First-principles data

When a free-standing (001) film of 6 cation layers cut from tetragonal (P42/nmc) Hf0.5Zr0.5O2 (indexed on a 3.6 × 3.6 × 5.2 Å cell, Hf and Zr in alternate planes, at -3% biaxial strain, bare) is calculated with r2SCAN+rVV10 (remark: not checked against measurements), the interlayer spacing between cation layers 1 and 2 (numbered from the surface, averaged over both faces) is 2.684 angstrom, the interlayer spacing between cation layers 2 and 3 (numbered from the surface, averaged over both faces) is 2.653 angstrom and the interlayer spacing between cation layers 3 and 4 (numbered from the surface, averaged over both faces) is 2.645 angstrom.
We ran r2SCAN+rVV10 on wurtzite Al0.75Sc0.25N with Ca on 8.33% of the cation sites and Ti on 8.33% of the cation sites (stress-free, one quasi-random Al28Sc12Ti4Ca4N48 cell) (remark: this method missed its lab check) and found that its kt2 (electromechanical coupling) is 18.1 %.
When the transition state of the gas-phase ligand exchange Ir(acac)(CO)2 + SiH(CH3)3 → IrH(CO)2 + Si(CH3)3(OC(CH3)(CHC(CH3)(O))) (singlet path, step 1 of 2; acac: acetylacetonate) is calculated with ωB97X-D3(BJ), the Ir-O bond length (bond that breaks during the reaction) is 2.07 angstrom, the Mayer bond order (MBO) of the Ir–O bond cleaved during the reaction is 0.68, the Si-H bond length (bond that breaks during the reaction) is 1.64 angstrom, the Mayer bond order (MBO) of the Si–H bond cleaved during the reaction is 0.63, the iridium–hydrogen distance for the bond that the reaction forms is 1.71 angstrom and the Mayer bond order (MBO) of the Ir–H bond created during the reaction is 0.35.
We ran ωB97M-V//PBE0-D3(BJ) on the gas-phase reaction BiH2(OtBu) → BiH2 + OtBu (remark: not checked against measurements) and found that its reaction enthalpy for bond cleavage at 298 K is 225.8 kJ mol⁻¹, its Gibbs energy change on reaction at 298 K and 1 bar is 177 kJ mol⁻¹, its Gibbs energy change on reaction at 500 K and 1 bar is 143 kJ mol⁻¹ and its Gibbs energy change on reaction at 700 K and 1 bar is 109 kJ mol⁻¹.
We ran r²SCAN on heavily doped SiGe (F-43m) with 3.12% substitution of Si by In ([In] = 7.3×10²⁰ cm⁻³) (ordered alloy phase, periodic dopants in the neutral charge state, undoped r2SCAN lattice vectors, spin-orbit effects omitted) (remark: not checked against measurements) and found that its dopant-induced energy shift of the lowest-lying state split from the valence-band edge is -0.782 eV, its lowest-sublevel spectral weight of the split valence band edge E_v is 10 %, its ΔE on doping of the 2nd-lowest split VBM level is 0.164 eV and its spectral weight of the second-lowest VBM-derived level is 89 %.
We ran RPBE at r2SCAN's lattice on a pair made of an O vacancy and O-site N (VO–NO) in c-indium(III) oxide (charge state +1, C1 symmetry) and found that its average distance between the defect N atom and 3 neighboring In atoms is 2.122 angstrom.
When the reaction O-[C4H12NSi]* + Ru(EtCp)2 → O-Ru(EtCp)* + [C4H12NSi]EtCp (Ru(EtCp)2 = bis(ethylcyclopentadienyl)ruthenium) at a full inhibitor layer of bis(dimethylamino)dimethylsilane (bound by SiMe2(NMe2)2 + H* → SiC4H12N* + C2H7N; 2.1 per nm²), less one molecule per cell, on amorphous SiO2 with 4.1 OH per nm² (1.45 nm² cell, gas at 10 Pa) is calculated with transition-state theory on optB88-vdW//r2SCAN+rVV10 (remark: not checked against measurements; a higher saddle may lie on the way; an unconfirmed saddle; one patch of a glass that a learned potential made; the reference layer relaxed to a lower form; the slab has a lower form; with estimated vibrations), the common logarithm of the net per-site reaction rate in s⁻¹ at 150 °C, competition from other reactions ignored is -36.2, the common logarithm of the net per-site reaction rate in s⁻¹ at 250 °C, competition from other reactions ignored is -29.4 and the common logarithm of the net per-site reaction rate in s⁻¹ at 350 °C, competition from other reactions ignored is -25.2.
We ran transition-state theory on rev-vdW-DF2//r2SCAN+rVV10 on pinacolborane adsorbed on clean Ru(0001) (10 Pa gas pressure, 1.01 nm² cell) (remark: this method missed its lab check on desorption) and found that its log10(equilibrium coverage) of the molecularly adsorbed species at 250 °C, as a fraction of sites and with reactions neglected is -7.6.
We ran B2GP-PLYP-D3(BJ)//ωB97X-D3(BJ) on the gas-phase dissociative ionization e⁻ + nPrNH2 → C2H5⁺ + CH2NH2 + 2 e⁻ (parent molecule: propylamine) (remark: this method's mean absolute error is over its lab check's limit) and found that its thermodynamic threshold energy at 0 K is 11.40 eV.
We ran HSE06 on r2SCAN+rVV10 geometries on sphalerite-type AlN with Nd occupying 16.7% of the cation sublattice (zero external stress, random alloy modelled by one Al₄₀Nd₈N₄₈ SQS) (remark: not checked against measurements; 4f levels left out) and found that its valence band edge relative to the wurtzite VBM, with levels aligned at the anions is -0.07 eV and its conduction-band offset relative to the wurtzite phase, aligned at the anions is -0.34 eV.
When substitutional Lu on the Al sublattice paired with a single Al vacancy in Al₂Lu (Fd-3m, No. 227) is calculated with GGA-PBEsol (remark: the same calculation in r2SCAN missed its lab check on diffusion in compounds), the E_f,eff (300 °C, stoichiometric composition) is 2.75 eV.
We ran r2SCAN+rVV10 on V_O near the a-SiO₂/a-InGaZnO₄ interface (6.3 Å into the amorphous InGaZnO4 from interface 2, total charge 0, reaction: the O vacancy + H2 → 2 H on its cations) (remark: one path at one site in one model; not checked against measurements) and found that its E_TS relative to neutral site + H₂(g) is 1.15 eV.
We ran HISS on V_O with added Cl near the a-HfO₂/a-In₃GaZn₂O₈ interface (0.5 Å into the a-In₃GaZn₂O₈ from interface 1) (remark: one site in one model; a lower structure may be missing; not checked against measurements) and found that its passivation reaction energy at the midgap Fermi level of amorphous In₃GaZn₂O₈, chemical potential set by Cl₂ molecules (negative if exothermic) is -1.32 eV and its energy of reaction for passivation from HCl with 1/2 H₂ given off, Fermi energy at midgap of amorphous In₃GaZn₂O₈ (negative = exothermic) is -0.30 eV.
When gaseous HfCl3(O2CH) (name: trichloro(formato)hafnium) is calculated with ωB97X-D3(BJ), the min. Hf-Cl distance (centre to ligand) is 2.322 angstrom, the maximum centre-to-ligand Hf–Cl distance is 2.333 angstrom, the min. Hf-O distance (centre to ligand) is 2.162 angstrom, the maximum centre-to-ligand Hf–O distance is 2.235 angstrom, the Cl-Hf-Cl bond angle (min.) is 103 ° and the largest ∠Cl–Hf–Cl is 114 °.
When the gas-phase dissociative ionization e⁻ + AlMe2(OtBu) → AlMe(OtBu)⁺ + CH3 + 2 e⁻ is calculated with B2GP-PLYP-D3(BJ)//ωB97X-D3(BJ) (remark: not checked against measurements), the thermodynamic threshold energy at 0 K is 9.57 eV.
We ran r2SCAN+rVV10 on an α-In₂Se₃-structured In₂S₃ single layer (+4% equibiaxial strain, uniform 180° polarization switching, no cell relaxation) (remark: not checked against measurements) and found that its switching barrier is 83.38 meV per 5-atom cell.
We ran r2SCAN+rVV10 on rescaled PBEsol geometries on the [011] step on the (100) surface of aluminum (Al) (Fm-3m, No. 225) (unreconstructed, monatomic height) (remark: this method missed its lab check; not converged with the slab's thickness or the k-mesh) and found that its step formation energy β per unit length extrapolated to infinite terrace width from 4.3–15.6 Å wide terraces is 50.7 meV/Å.
We ran optB88-vdW//rev-vdW-DF2 on CHCHO/Mo(321) (remark: the same calculation in rev-vdW-DF2 missed its lab check) and found that its energy of formation from CH₄(g), H₂O(g) and H₂(g) is 0.65 eV.
We ran GGA-PBEsol on rs-Zn₀.₆₇Mg₀.₃₃O with 2.08% Ti and 2.08% charge-compensating vacancies on the cation sites (zero external stress, random alloy modelled by one Zn₃₀Mg₁₆TiO₄₈ SQS) (remark: the same calculation in HSE06 missed its lab check) and found that its theoretical VBM–CBM gap (counting any defect levels) is 1.64 eV.
When the gas-phase dissociative electron attachment e⁻ + GeMe2I2 → GeMeI2⁻ + CH3 is calculated with CCSD(T)//ωB97X-D3(BJ) (remark: not checked against measurements), the thermodynamic threshold energy at 0 K is 0.12 eV.
We ran r²SCAN on O-site F (FO) in ferroelectric orthorhombic zirconium dioxide (4a site, nearest neighbours 3 Zr + 1 O, d_avg = 2.23 Å) and found that its QTAIM charge of the F atom with the defect in the +1 charge state is -0.82 e.
When aluminum occupying the carbon site at a triple Shockley fault with (5,3) stacking on the (0001) plane of silicon carbide (SiC) (P6₃mc, No. 186) (charge state -1 in 4H, measured from its bulk cubic site on whichever side of the polar fault is lower in energy, Zhdanov numbers listed towards the Si-terminated face) is calculated with PBEsol on rescaled r2SCAN geometries (VASP) (remark: not checked against measurements; uncertain by about 0.01 eV from the potential step across the fault), the site energy ΔE in a cubic stacking environment, 0.9 Å from the centre of the planar defect towards the cation-terminated face is 0.001 eV and the site energy E_site in cubic (ABC) stacking at a distance of 1.6 Å from the central plane of the fault in the anion-face direction is 0.105 eV.
When HfO₂ in the tetragonal P42/nmc structure with Ba replacing 3.12% of the cations, charge-balanced by vacancies on 1.56% of the O sites (coherent with the (111) plane of the polar phase at +3% biaxial strain, in its own most stable orientation, one SQS supercell (Hf₃₁BaO₆₃)) is calculated with r2SCAN+rVV10 (remark: the tetragonal cell is distorted, and is tetragonal only on average), the average Bader charge of Ba is 1.54 e, the average Bader charge of Hf is 2.73 e and the average Bader charge of O is -1.37 e.
When a Si dangling bond (backed by three Si, a centre of the Pb family) near the interface of interface model 2 of SiO₂ on Si(001) (Si side of interface 2, d = 1.3 Å) is calculated with TASK (remark: one site in one model; the same calculation in HSE06 failed its lab check), the E(0/-1) − E_V, with E_V of Si is 0.54 eV.